At the ωB97M(2)//PBE0-D3(BJ) level, the gas-phase reaction SiMe3Br → SiMe3 + Br shows a bond dissociation enthalpy, ΔH_298 of 425.1 kJ/mol. At the CCSD(T)//PBE0-D3(BJ) level, the gas-phase reaction Fe(vtms)(CO)4 → Fe(vtms)(CO)3 + CO (vtms: vinyltrimethylsilane) (remark: a ground state's spin is unsure; a large T1 diagnostic) shows a bond dissociation enthalpy, ΔH_298 of 124.5 kJ/mol. According to r²SCAN-D4//PBE0-D3(BJ), the gas-phase reaction Cu(acac)(vtms) → Cu(acac) + SiMe3(vinyl) (acac: acetylacetonato, vtms: vinyltrimethylsilane) (remark: this method missed its lab check) has a bond dissociation enthalpy, ΔH_298 of 209.2 kJ/mol. At the ωB97M-V//PBE0-D3(BJ) level, the gas-phase reaction AlH2 → AlH + H (remark: not checked against measurements) shows a bond dissociation enthalpy, ΔH_298 of 192.3 kJ/mol, a Gibbs free energy of reaction at 298 K and 1 bar of 166 kJ/mol, a Gibbs free energy of reaction at 500 K and 1 bar of 147 kJ/mol and a Gibbs free energy of reaction at 700 K and 1 bar of 128 kJ/mol. At the CCSD(T)//PBE0-D3(BJ) level, the gas-phase reaction SeMe(NEtMe) → SeMe + NEtMe (remark: not checked against measurements) shows a bond dissociation enthalpy, ΔH_298 of 204.9 kJ/mol. At the ωB97M(2)//PBE0-D3(BJ) level, the gas-phase reaction Zr(NMe2)3(OMe) → Zr(NMe2)2(OMe) + NMe2 (remark: not checked against measurements) shows a bond dissociation enthalpy, ΔH_298 of 367.7 kJ/mol. At the r²SCAN-D4//PBE0-D3(BJ) level, the gas-phase reaction Zr(nPr)4 → Zr(nPr)3 + nPr (remark: not checked against measurements) shows a bond dissociation enthalpy, ΔH_298 of 269.7 kJ/mol. According to r²SCAN-D4//PBE0-D3(BJ), the gas-phase reaction SiF3(NCO) → SiF3 + NCO (remark: not checked against measurements) has a bond dissociation enthalpy, ΔH_298 of 511.9 kJ/mol. According to ωB97M(2)//PBE0-D3(BJ), the gas-phase reaction SrF2 → SrF + F (remark: not checked against measurements) has a bond dissociation enthalpy, ΔH_298 of 558.4 kJ/mol. At the CCSD(T)//PBE0-D3(BJ) level, the gas-phase reaction ZnCl(OSiH3) → ZnCl + OSiH3 (remark: not checked against measurements) shows a bond dissociation enthalpy, ΔH_298 of 446.9 kJ/mol. At the ωB97M-V//PBE0-D3(BJ) level, the gas-phase reaction Co(acac)(cod) → Co(acac) + cod (acac: acetylacetonato, cod: 1,5-cyclooctadiene) (remark: not checked against measurements; the functionals disagree widely; a ground state's spin is unsure) shows a bond dissociation enthalpy, ΔH_298 of 194.6 kJ/mol, a Gibbs free energy of reaction at 298 K and 1 bar of 138 kJ/mol, a Gibbs free energy of reaction at 500 K and 1 bar of 99 kJ/mol and a Gibbs free energy of reaction at 700 K and 1 bar of 60 kJ/mol. At the CCSD(T)//PBE0-D3(BJ) level, the gas-phase reaction BiI3 → BiI2 + I (remark: not checked against measurements) shows a bond dissociation enthalpy, ΔH_298 of 180.0 kJ/mol. At the ωB97M(2)//PBE0-D3(BJ) level, the gas-phase reaction BMe2(NEt2) → BMe(NEt2) + Me (remark: not checked against measurements) shows a bond dissociation enthalpy, ΔH_298 of 433.1 kJ/mol. At the ωB97M-V//PBE0-D3(BJ) level, the gas-phase reaction AgCl(C2Me2) → AgCl + butyne (C2Me2: 2-butyne, butyne: 2-butyne) (remark: not checked against measurements) shows a bond dissociation enthalpy, ΔH_298 of 107.4 kJ/mol, a Gibbs free energy of reaction at 298 K and 1 bar of 66 kJ/mol, a Gibbs free energy of reaction at 500 K and 1 bar of 38 kJ/mol and a Gibbs free energy of reaction at 700 K and 1 bar of 9 kJ/mol. According to r²SCAN-D4//PBE0-D3(BJ), the gas-phase reaction BH2 → BH + H (remark: not checked against measurements; the program warned about an electronic state) has a bond dissociation enthalpy, ΔH_298 of 375.6 kJ/mol. According to ωB97M-V//PBE0-D3(BJ), the gas-phase reaction SiF3(OSiH3) → SiF2(OSiH3) + F has a bond dissociation enthalpy, ΔH_298 of 685.6 kJ/mol, a Gibbs free energy of reaction at 298 K and 1 bar of 642 kJ/mol, a Gibbs free energy of reaction at 500 K and 1 bar of 612 kJ/mol and a Gibbs free energy of reaction at 700 K and 1 bar of 582 kJ/mol. According to ωB97M(2)//PBE0-D3(BJ), the gas-phase reaction LaCl2Br → LaCl2 + Br (remark: not checked against measurements) has a bond dissociation enthalpy, ΔH_298 of 452.6 kJ/mol. At the CCSD(T)//PBE0-D3(BJ) level, the gas-phase reaction GaMe3 → GaMe2 + Me (remark: not checked against measurements) shows a bond dissociation enthalpy, ΔH_298 of 319.2 kJ/mol. At the PBE0-D3(BJ) level, the gas-phase reaction GaEt3(NCMe) → GaEt3 + MeCN (NCMe: acetonitrile) (remark: this method missed its lab check) shows a bond dissociation enthalpy, ΔH_298 of 43.6 kJ/mol and a reaction entropy at 298 K and 1 bar of 134 J/(mol K). At the ωB97M-V//PBE0-D3(BJ) level, the gas-phase reaction ZrCl4(NMe3) → ZrCl4 + NMe3 (remark: not checked against measurements) shows a bond dissociation enthalpy, ΔH_298 of 101.6 kJ/mol, a Gibbs free energy of reaction at 298 K and 1 bar of 51 kJ/mol, a Gibbs free energy of reaction at 500 K and 1 bar of 16 kJ/mol and a Gibbs free energy of reaction at 700 K and 1 bar of -18 kJ/mol. At the PBE0-D3(BJ) level, the gas-phase reaction Rh(iPr-amd)(C2H4)2 → Rh(C2H4)2 + iPr-amd (iPr-amd: N,N'-diisopropylacetamidinato) (remark: not checked against measurements) shows a bond dissociation enthalpy, ΔH_298 of 300.4 kJ/mol and a reaction entropy at 298 K and 1 bar of 221 J/(mol K). At the r²SCAN-D4//PBE0-D3(BJ) level, the gas-phase reaction Ir(allyl)(CO)3 → Ir(CO)3 + allyl (remark: not checked against measurements) shows a bond dissociation enthalpy, ΔH_298 of 245.6 kJ/mol. At the PBE0-D3(BJ) level, the gas-phase reaction Mo(NEt2)5 → Mo(NEt2)4 + NEt2 (remark: not checked against measurements) shows a bond dissociation enthalpy, ΔH_298 of 81.2 kJ/mol and a reaction entropy at 298 K and 1 bar of 241 J/(mol K). At the PBE0-D3(BJ) level, the gas-phase reaction GeH3(NH2) → GeH2(NH2) + H shows a bond dissociation enthalpy, ΔH_298 of 324.2 kJ/mol and a reaction entropy at 298 K and 1 bar of 114 J/(mol K). At the r²SCAN-D4//PBE0-D3(BJ) level, the gas-phase reaction InH2(OMe) → InH2 + OMe (remark: not checked against measurements) shows a bond dissociation enthalpy, ΔH_298 of 304.8 kJ/mol. At the ωB97M-V//PBE0-D3(BJ) level, the gas-phase reaction HfBr(OMe)3 → Hf(OMe)3 + Br (remark: not checked against measurements) shows a bond dissociation enthalpy, ΔH_298 of 447.5 kJ/mol, a Gibbs free energy of reaction at 298 K and 1 bar of 396 kJ/mol, a Gibbs free energy of reaction at 500 K and 1 bar of 359 kJ/mol and a Gibbs free energy of reaction at 700 K and 1 bar of 323 kJ/mol. According to ωB97M(2)//PBE0-D3(BJ), the gas-phase reaction Si(OMe)3(OiPr) → Si(OMe)2(OiPr) + OMe (remark: not checked against measurements) has a bond dissociation enthalpy, ΔH_298 of 520.2 kJ/mol. According to ωB97M-V//PBE0-D3(BJ), the gas-phase reaction MoF6 → MoF5 + F (remark: may be wrong, to judge by measurements) has a bond dissociation enthalpy, ΔH_298 of 346.9 kJ/mol, a Gibbs free energy of reaction at 298 K and 1 bar of 296 kJ/mol, a Gibbs free energy of reaction at 500 K and 1 bar of 261 kJ/mol and a Gibbs free energy of reaction at 700 K and 1 bar of 227 kJ/mol. According to PBE0-D3(BJ), the gas-phase reaction Hf(NMe2)4(CO) → Hf(NMe2)4 + CO (remark: not checked against measurements) has a bond dissociation enthalpy, ΔH_298 of 19.0 kJ/mol and a reaction entropy at 298 K and 1 bar of 152 J/(mol K). According to r²SCAN-D4//PBE0-D3(BJ), the gas-phase reaction BiCl2(NHMe) → BiCl2 + NHMe (remark: not checked against measurements) has a bond dissociation enthalpy, ΔH_298 of 194.4 kJ/mol. At the CCSD(T)//PBE0-D3(BJ) level, the gas-phase reaction Te(vinyl)2 → Te(vinyl) + vinyl (remark: not checked against measurements) shows a bond dissociation enthalpy, ΔH_298 of 258.6 kJ/mol. At the ωB97M(2)//PBE0-D3(BJ) level, the gas-phase reaction Ti(MeCp)(NH2)3 → Ti(MeCp)(NH2)2 + NH2 (remark: not checked against measurements) shows a bond dissociation enthalpy, ΔH_298 of 323.4 kJ/mol.